We ran harmonic transition-state theory on r²SCAN+rVV10//rev-vdW-DF2 on the reaction NiCl2* + SiCl3* → NiCl* + SiCl4* on Ni/Si-terminated NiSi(111) (remark: the same calculation in rev-vdW-DF2 missed its lab check on barriers; a lower minimum lies just before the saddle; further bonds break past the saddle) and found that its log10 of the site-normalized forward rate constant in s⁻¹ at unit coverages, 200 °C is 3.6, its log10 of the site-normalized forward rate constant in s⁻¹ at unit coverages, 300 °C is 5.4 and its log10 of the site-normalized forward rate constant in s⁻¹ at unit coverages, 400 °C is 6.6.
When MoO2Cl2* → MoO2Cl* + Cl* on O-precovered, Si-terminated tetragonal MoSi2(112) (7.3 O/nm²) (supercell area of 1.24 nm²) is calculated with harmonic transition-state theory on rev-vdW-DF2 (remark: this method missed its lab check on clean surfaces' barriers; the surface itself rearranges; an adsorbed state may be short-lived; it may split as it lands; the layer has a lower arrangement that the search missed; may include a further rebuilding of the surface; may be too fast, as any rise to the separated fragments isn't counted), the decadic logarithm of the forward rate coefficient in s⁻¹ at 200 °C is 11.0, the decadic logarithm of the forward rate coefficient in s⁻¹ at 300 °C is 11.3 and the decadic logarithm of the forward rate coefficient in s⁻¹ at 400 °C is 11.5.
When the reaction Ru(tmm)(CO)3* + O* → Ru(CO)3* + CH2C(CH2)CH2O* on Ru(0001) (tmm: trimethylenemethane) is calculated with harmonic transition-state theory on RPBE//rev-vdW-DF2 (remark: DFT didn't follow the whole path), the log10 of the site-normalized forward rate constant in s⁻¹ at unit coverages, 200 °C is -8.3, the log10 of the site-normalized forward rate constant in s⁻¹ at unit coverages, 300 °C is -4.6, the log10 of the site-normalized forward rate constant in s⁻¹ at unit coverages, 400 °C is -2.0 and the log10 of the reverse rate coefficient in s⁻¹ per surface site at 300 °C, for unit coverages of the reacting species is -1.6.
We ran harmonic transition-state theory on rev-vdW-DF2 on CHCHCHCC(ads) → CHCHCH(ads) + C2(ads) on δ-Ni2Si(100) with Ni termination, axes b < a < c (remark: this method missed its lab check on barriers) and found that its decadic logarithm of the forward rate coefficient in s⁻¹ at 200 °C is -0.2, its decadic logarithm of the forward rate coefficient in s⁻¹ at 300 °C is 2.1, its decadic logarithm of the forward rate coefficient in s⁻¹ at 400 °C is 3.8 and its log10 of the reverse rate coefficient in s⁻¹ per surface site at 300 °C, for unit coverages of the reacting species is 4.2.
We ran harmonic transition-state theory on RPBE//rev-vdW-DF2 on the reaction Al(C2H5)(EtCp)* → Al(C2H5)* + (EtCp)* on Al/Ni-terminated NiAl(110) and found that its decadic logarithm of the forward rate coefficient in s⁻¹ at 200 °C is 7.7, its decadic logarithm of the forward rate coefficient in s⁻¹ at 300 °C is 8.5, its decadic logarithm of the forward rate coefficient in s⁻¹ at 400 °C is 9.1 and its log10 of the reverse rate coefficient in s⁻¹ per surface site at 300 °C, for unit coverages of the reacting species is 9.4.
When breakdown of SiCl2CH2CHCH2 already adsorbed on Co/Si-terminated CoSi(100) into CH2CHCH2* and SiCl2* is calculated with harmonic transition-state theory on rev-vdW-DF2 (remark: this method missed its lab check on barriers), the decadic logarithm of the forward rate coefficient in s⁻¹ at 200 °C is 4.5, the decadic logarithm of the forward rate coefficient in s⁻¹ at 300 °C is 6.0, the decadic logarithm of the forward rate coefficient in s⁻¹ at 400 °C is 7.0 and the log10 of the reverse rate coefficient in s⁻¹ per surface site at 300 °C, for unit coverages of the reacting species is 8.6.
When the reaction Mo((CH3)3CN)2(N(CH3)2)2* + H* → Mo((CH3)3CN)2(N(CH3)2)* + HN(CH3)2* on Mo(110) precovered with 9.1 H per nm² (supercell area of 1.75 nm²) is calculated with harmonic transition-state theory on r²SCAN+rVV10//rev-vdW-DF2 (remark: the same calculation in rev-vdW-DF2 missed its lab check on clean surfaces' barriers; the barrier may be too low, as DFT didn't follow the whole path; DFT didn't follow the whole path; may be too fast, as any rise to the separated fragments isn't counted), the log10 of the site-normalized forward rate constant in s⁻¹ at unit coverages, 200 °C is -2.7, the log10 of the site-normalized forward rate constant in s⁻¹ at unit coverages, 300 °C is 0.2 and the log10 of the site-normalized forward rate constant in s⁻¹ at unit coverages, 400 °C is 2.2.
We ran harmonic transition-state theory on RPBE//rev-vdW-DF2 on the reaction CH3CH2OH* → CH3CH2O* + H* on Ir(111) and found that its decadic logarithm of the forward rate coefficient in s⁻¹ at 200 °C is 6.6, its decadic logarithm of the forward rate coefficient in s⁻¹ at 300 °C is 7.6, its decadic logarithm of the forward rate coefficient in s⁻¹ at 400 °C is 8.4, its log10 of the reverse rate coefficient in s⁻¹ per surface site at 300 °C, for unit coverages of the reacting species is 9.6 and its base-10 logarithm of the reactive sticking coefficient at 300 °C is -9.7.